Simulation summary

Q: What does HSE06 hybrid DFT give for a complex of a hafnium-on-aluminum substitution and an yttrium-on-aluminum substitution in wurtzite aluminum nitride (P6₃mc) (charge -1, spin 1, about Cs symmetry, nucleus: Al with 4 N at 1.82 to 1.90 Å, 5.47 Å from the atom with the most spin, mean of 2 alike) (remark: the sign means little, as η is near 1)?
A: The quadrupole coupling eQVzz/h of ²⁷Al is -4.37 MHz and the field-gradient asymmetry η is 0.97.